Formula, Symmetry, Theory, Formation enthalpy [eV per atom]
scandium gallium aluminum antimonide (ScGa3Al3Sb7), "R3m, #160", PBEsol, -0.13
intermetallic VRu3, "I4/mmm, #139", MACE-MPA-0 (machine-learned potential), -0.05